DFT results

SCAN predicts that SnZn₂SiO₆ (space group R3) (remark: doubtful: it includes the strain energy of another functional's geometry) has a ΔH_mix relative to ZnSnO₃ (R3̄) and ZnSiO₃ (R3̄) of 36.31 meV/atom.